{"compound": "orthorhombic hafnium oxide", "space_group": "Pca21", "system": "Ti_{Hf}–V_{O} center, charge +1, spin 1/2, on the O site with 4 Hf at a mean 2.18 Å, about C1 symmetry, nucleus: Ti with 6 O at 1.91 to 2.30 Å, part of the defect and with the most spin", "method": "DD-PBE0 on HSE06 geometries", "remark": "transition-metal guests' couplings missed their lab check; the electron may be partly the host's own; the orbital term is left out, and may be large", "⁴⁷Ti anisotropic hyperfine coupling b (A∥ = a + 2b) [MHz]": 14.1}
{"compound": "Pd(001)/wz-Al0.67Sc0.33N(0001)/Pd(001) heterostructure under short-circuit conditions", "system": "d = 8 cation planes, chain-ordered alloy, fcc Pd electrode strained to the film, abrupt interfaces, one domain, interface at the tip of the polarization", "method": "r²SCAN+rVV10", "remark": "not checked against measurements; the electrode is strained by up to 6.7%; an electrode reconstructed", "density of atomic contacts across the interface between film-side Sc and electrode-side Pd [per nm²]": 15.7, "shortest Sc(film)–Pd(electrode) distance [angstrom]": 2.61, "average Sc(film)–Pd(electrode) contact distance [angstrom]": 3.02}
{"compound": "clean GaAs(111)A-(2×2) surface", "system": "neutral Bi atom on As's site, in-plane supercell area 1.66 nm²", "method": "r²SCAN+rVV10", "remark": "this method missed its lab check", "ΔE_seg(6→2, 4-fold site), negative = favourable [eV]": -0.37, "E_seg (layer 6 → layer 2, threefold site), negative if favorable [eV]": -0.67, "E(layer 4) − E(layer 6) [eV]": -0.10}
{"compound": "Ti replacing Ru at the Σ7 (321) symmetric tilt boundary about [-111] in CsCl-type RuAl", "system": "solute on the Ru site 1.2 Å away from the interface plane, boundary area of 1.00 nm² per solute atom", "method": "r²SCAN", "remark": "not checked against measurements", "solute binding energy relative to a substitutional site in bulk RuAl, negative if bound [eV]": -0.56}
{"compound": "non-crystalline In–Ga–Zn oxide with [In]:[Ga]:[Zn] = 1:4:1", "system": "H on metal at an O vacancy holding one H (charge -1; with two electrons trapped on metals)", "method": "HSE06 on r²SCAN geometries", "remark": "such values missed their lab check, which had only other elements; a learned potential made the glass; some sites may ionize in a larger cell; some sites include a lasting rearrangement of the glass; most sites are probably less stable than at charge +1", "avg. absolute ²H QCC (C_Q, 26 sites) [MHz]": 0.072, "²H C_Q magnitude (min. of 26 sites) [MHz]": 0.038, "highest absolute value of C_Q(²H) across 26 sites [MHz]": 0.108, "1σ spread in the magnitude of C_Q(²H) across 26 sites [MHz]": 0.018, "²H quadrupole coupling constant magnitude C_Q averaged over the 8 sites where the ²H bonds to 1 Ga [MHz]": 0.079, "²H quadrupole coupling constant magnitude C_Q averaged over the 7 sites where the ²H bonds to 2 Ga [MHz]": 0.078}
{"compound": "SiH3SiH2SiH2* dissociation into SiH3SiH2* and SiH2* on the Si/Ti-terminated Ti5Si3(0001) surface", "method": "r²SCAN+rVV10//rev-vdW-DF2", "remark": "not checked against measurements; run without spin, with rev-vdW-DF2's change with spin added; the program warned about an electronic state; an adsorbate has partly split", "ΔE_rxn (species adsorbed separately) [eV]": -0.81}
{"compound": "rutile (titanium dioxide)", "system": "Al_{Ti}–F_{O} center, charge +1, spin 1/2, about C1 symmetry, nucleus: F with 1 Al at 1.92 Å and 2 Ti at 2.16 to 2.21 Å, part of the defect, 2.78 Å from the atom with the most spin", "method": "PBEsol on HSE06 geometries", "net spin within the atom's Voronoi cell [electrons]": 0.000}
{"compound": "nitrogen vacancy near the Si3N4/Si(111) interface", "system": "distance to interface 1 = 5.4 Å, in a-Si3N4, Si coordination number 3", "method": "r²SCAN", "remark": "one site in one model; the defect moves or rebonds away from this site; the same calculation in HSE06 missed its lab check", "U_eff (q = 0) [eV]": -1.42}
{"compound": "Pca2_1 ZrO2 (101) slab in vacuum (8 cation layers)", "system": "polar axis ∥ c, biaxial strain ε = +1.5%, 1 × (OH⁻ on the +P face, H⁺ on the −P face) added per 38 Å² surface cell", "method": "HSE06 on r²SCAN+rVV10 geometries", "remark": "not checked against measurements; the bare film is only metastable", "E_ads per charge pair put on the faces of the bare film by taking up H2O (negative if favourable) [eV]": -2.759}
{"compound": "formation of adsorbed 1,5-cyclooctadiene and H* from cyclo[CH2CH2CH2CHCH2CH2CHCH]* on Ir(100)", "system": "cod: 1,5-cyclooctadiene", "method": "harmonic transition-state theory on RPBE//rev-vdW-DF2", "base-10 logarithm of the forward reaction rate constant in s⁻¹ at 200 °C": 8.8, "base-10 logarithm of the forward reaction rate constant in s⁻¹ at 300 °C": 9.6, "base-10 logarithm of the forward reaction rate constant in s⁻¹ at 400 °C": 10.2, "log10 of the reverse rate coefficient in s⁻¹ per surface site at 300 °C, for unit coverages of the reacting species": 4.4}
{"compound": "amorphous In-Zn mixed oxide with a molar In-to-Zn ratio of 5:1", "system": "In atom (with a share of the trapped electrons; neighbours O at 2.05, 2.06 and 2.19 Å; nearest metal In at 2.82 Å; 2.88 Å from the defect) at an O vacancy holding one H (charge -1; as H on metal; the missing O was bonded to 3 In; nearest metals In at 1.7 Å, In at 2.0 Å, In at 2.3 Å, In at 2.9 Å and Zn at 3.4 Å)", "method": "HSE06 ΔSCF on r²SCAN geometries", "remark": "not checked against measurements; a learned potential made the glass; the structure isn't a minimum in HSE06; it may ionize in a larger cell; metals trap two of the electrons, and in HSE06 such forms are almost never as stable as charge +1; without the cell's charged background, about 0.2 eV higher per unit of positive charge", "In 3d core-level shift (CLS) from the mean In binding energy in the pristine film [eV]": -0.44}
{"compound": "cubic yttrium oxide", "system": "Hf_{i} diffusion, path: the lowest for long-range travel, charge +2", "method": "r²SCAN", "remark": "not checked against measurements", "Em(ΔV/V0 = -1.5%, hydrostatic strain) [eV]": 2.197, "Em(ΔV/V0 = +1.5%, hydrostatic strain) [eV]": 2.057, "migration energy at -2% biaxial strain in the (001) plane for the most favorable orientation [eV]": 2.058, "migration energy at +2% biaxial strain in the (001) plane for the most favorable orientation [eV]": 1.774, "lowest migration barrier over all orientations with uniaxial stress along [110] giving -1% strain [eV]": 2.044, "lowest migration barrier over all orientations with uniaxial stress along [110] giving +1% strain [eV]": 1.996}
{"compound": "clean (0001) surface of ruthenium", "system": "band of the symmetric Ru-Si stretch of Si bonded to three Ru (one mode per cell) at the reacting site after the step SiH2Cl* → SiH2* + Cl* (earlier: SiH2Cl2 dissociates at its bond to Cl), 1.0 nm² per periodic cell", "method": "r²SCAN+rVV10", "remark": "two H had left the Si atom beforehand, which the equation doesn't show; the product may have lower forms", "average length of the stretching bonds [angstrom]": 2.350, "Cartesian interatomic force constant along the bond [eV/Å²]": 6.7}
{"compound": "near-interface Ga dangling bond with three N back-bonds at SiO2 on both polar faces of GaN", "system": "0.7 Å into the GaN from interface 1, the Ga face, (0001), of GaN against SiO2, total charge 0, reaction: among the atoms of Ga-H + NH3, a step that breaks Ga-H and N-H and forms Ga-N and H-H", "method": "RPBE", "remark": "one path at one site in one model; a more direct path may be much lower; not checked against measurements", "forward energy barrier [eV]": 1.57, "Ea,rev [eV]": 0.39}
{"compound": "aqueous species Pd(C2H6NO)(H2O)2⁺", "system": "square planar, singlet, ligand bound by 1 alcohol O and 1 amine N; ligand, in any protonation state: ethanolamine", "method": "ωB97M-V/SMD//B3LYP-D4 with no outer waters", "HOMO level [eV]": -9.276, "LUMO level (possibly a diffuse orbital) [eV]": 0.199, "Gibbs energy of solvation in a continuum solvent [kJ/mol]": -310.7, "dipole moment relative to the centre of mass [D]": 9.47}
{"compound": "B1 magnesium oxide", "system": "Li_{Mg}–V_{Mg} center, charge 0, spin 1/2, about C2v symmetry, nucleus: Mg with 6 O at 2.02 to 2.32 Å, 2.32 Å from the atom with the most spin, mean of 4 alike", "method": "DD-PBE0 on HSE06 geometries", "magnesium-25 quadrupole coupling constant eQV_zz/h [MHz]": 9.02, "net spin within the atom's Voronoi cell [electrons]": -0.002}
{"compound": "amorphous InGaZnO4", "system": "O atom (bonded to 3 Ga and 1 Zn; 2.43 Å from the defect) at an O vacancy holding one H (charge -1; as H on metal; the missing O was bonded to 2 In and 1 Zn; nearest metals In at 1.8 Å, In at 1.9 Å, Zn at 2.2 Å, Ga at 2.8 Å and Ga at 3.0 Å)", "method": "LAK on r²SCAN geometries", "remark": "such values missed their lab check; a learned potential made the glass; the structure isn't a minimum in HSE06; it may ionize in a larger cell; metals trap two of the electrons, and in HSE06 such forms are almost never as stable as charge +1", "nuclear quadrupole coupling constant C_Q of ¹⁷O [MHz]": 3.54}
{"compound": "amorphous In-Ga-Zn oxide (In:Ga:Zn = 2:1:2)", "system": "In atom (bonded to 5 O at 2.11 to 2.26 Å), defect-free, quenched sample 5", "method": "HSE06 on r²SCAN geometries", "remark": "such values missed their lab check, which had only other elements; a learned potential made the glass", "¹¹⁵In NQCC (C_Q) [MHz]": 261}
{"compound": "w-aluminum nitride", "system": "Ag_{Al} center, charge +1, spin 3/2, about C3v symmetry, nucleus: Ag with 4 N at 2.12 to 2.13 Å, part of the defect and with the most spin", "method": "r²SCAN on HSE06 geometries", "net spin within the atom's Voronoi cell [electrons]": 0.581}
{"compound": "interstitial O in amorphous In-Ga-Zn-O with an In:Ga:Zn atomic ratio of 3:2:1", "system": "site where the defect resides as a peroxide in charge state 0, first O coordinated by In (2.28, 2.43, 2.49 Å), second O by In (2.14, 2.20, 2.43 Å)", "method": "HSE06", "remark": "a learned potential made the glass; not checked against measurements, and a related check on crystals missed; a single hole may be bound too weakly; one site in one model; a lower form of another sort isn't counted", "effective correlation energy U [eV]": -0.62}
{"compound": "GaF3(01-12) surface at a six-coordinate site", "system": "reaction Ga* + 3 F* + HBr(g) → Ga vacancy + GaF2Br(g) + HF(g) at a top Ga atom (originally bonded to 6 F), 2.01 nm² slab cell", "method": "r²SCAN+rVV10", "remark": "this method missed its lab check on which materials etch", "ΔE_overall per atom removed [eV]": 4.10}
{"compound": "SiH4* → SiH3* + H* on Cl-precovered, Si-terminated tetragonal MoSi2(112) (4.8 Cl/nm²)", "system": "slab cell with a surface area of 1.24 nm²", "method": "optB88-vdW//rev-vdW-DF2", "remark": "the same calculation in rev-vdW-DF2 missed its lab check on clean surfaces' barriers; the saddle has no imaginary mode on a rigid slab; any barrier to entering the layer is left out", "transition-state energy relative to the gas-phase reactant [eV]": 0.11}
{"compound": "atomic Cl adsorbed on Ni/Si-terminated NiSi(111) precovered with 0.6 iPr-dad per nm²", "system": "1.54 nm² cell, iPr-dad: 1,4-diisopropyl-1,4-diazabutadiene", "method": "rev-vdW-DF2", "nearest-neighbour Cl_ads–Si_surf distance [angstrom]": 2.12}
{"compound": "4H-silicon carbide", "system": "B_{Si}–Mg_{Si} center, 4H polytype, charge -2, spin 1/2, on the quasi-cubic site of Si and the quasi-cubic site of Si, about C1 symmetry, nucleus: Si with 4 C at 1.87 to 1.91 Å, 1.88 Å from the atom with the most spin", "method": "DD-PBE0 on HSE06 geometries", "net spin within the atom's Voronoi cell [electrons]": 0.012}
{"compound": "zinc blende SiGe", "space_group": "F-43m", "system": "P_{Ge}–P_{Si} center, an ordered alloy, charge +1, spin 1/2, about C3v symmetry, nucleus: Si with 4 Ge at 2.40 Å, 7.95 Å from the atom with the most spin, mean of 3 alike", "method": "HSE06", "remark": "the isotropic part lacks core polarization", "Si-29 contact hyperfine constant [MHz]": -18.2, "axial component b of the ²⁹Si hyperfine tensor (A∥ = a + 2b) [MHz]": -1.37}
{"compound": "gas-phase reaction HfCp2Cl2 + cyclo[OSiH2OSiH2] → Hf(OSiH2OSiH2(cyclo[CHCHCHCHCH]))CpCl2", "system": "second reactant: a molecular model of a siloxane ring of two Si; surface modeled: silica", "method": "transition-state theory with Eckart tunneling on ωB97M-V//ωB97X-D3(BJ)", "remark": "not checked against measurements", "log10 k at 100 °C (high-pressure limit, k in cm³ molecule⁻¹ s⁻¹)": -24.1, "log10 k at 200 °C (high-pressure limit, k in cm³ molecule⁻¹ s⁻¹)": -22.2, "log10 k at 300 °C (high-pressure limit, k in cm³ molecule⁻¹ s⁻¹)": -21.0, "log10 k at 400 °C (high-pressure limit, k in cm³ molecule⁻¹ s⁻¹)": -20.0}
{"compound": "NiAl", "space_group": "Pm-3m", "system": "in tension along [221], other stresses relaxed", "method": "r²SCAN", "remark": "past the first instability in r2SCAN", "lateral strain ε_lat normal to the plane containing the load axis and [1-10] at 25% longitudinal tensile strain [%]": -9.4}
{"compound": "a 5-atom Al cluster on TiN(111), with a full layer of F in the places of the next N", "system": "lowest heaped or upright form", "method": "r²SCAN+rVV10", "remark": "an idealized termination", "min. d(Al–Al), intracluster [angstrom]": 2.39, "shortest distance to a surface F atom [angstrom]": 1.82, "Bader net charge on the supported cluster (positive = electron-deficient) [e]": 1.09, "total Hirshfeld spin moment of the cluster [Bohr magnetons]": 0.0, "adhesion energy of the cluster to the support, without cluster relaxation energy (positive = attractive) [eV]": 0.88}
{"compound": "amorphous In-Ga mixed oxide with a molar In-to-Ga ratio of 1:2", "system": "O atom (bonded to 1 In and 2 Ga; 2.93 Å from the defect) at an O vacancy holding two H (charge +2; as one H on metal and a hydroxyl; the missing O was bonded to 1 In and 2 Ga; nearest metals Ga at 1.9 Å, In at 2.2 Å, Ga at 2.5 Å, Ga at 2.8 Å and Ga at 3.6 Å)", "method": "LAK on r²SCAN geometries", "remark": "such values missed their lab check; a learned potential made the glass", "nuclear quadrupole coupling constant C_Q of ¹⁷O [MHz]": 4.73}
{"compound": "clean (111) surface of Pt", "system": "reaction Ta(NMe2)5 → Ta(NMe2)4* + NMe2* (dissociative adsorption), in-plane supercell area 1.07 nm²", "method": "rev-vdW-DF2//r²SCAN+rVV10", "remark": "not checked against measurements; a structure isn't fully relaxed; its electronic state is in doubt", "reaction energy at the most stable site found, from separated reactants to product [eV]": -2.38}
{"compound": "decomposition of adsorbed CCCHCHCC to adsorbed CCHCHCC and adsorbed atomic carbon on the Rh(100) surface", "method": "optB88-vdW//rev-vdW-DF2", "remark": "the same calculation in rev-vdW-DF2 missed its lab check", "forward barrier Ea,fwd, referenced to the adsorbed reactant [eV]": 1.33}
{"compound": "an extra B atom in amorphous TaC", "system": "relaxed from the largest voids, mean over sites", "method": "r²SCAN", "remark": "a learned potential made the glass", "B Bader charge at the local minimum [e]": 0.77, "Bader atomic volume of B in the relaxed resting position [Å³]": 6.0, "local moment on the B atom at its resting site [Bohr magnetons]": 0, "nearest-neighbour distance from B at its equilibrium position [angstrom]": 1.56}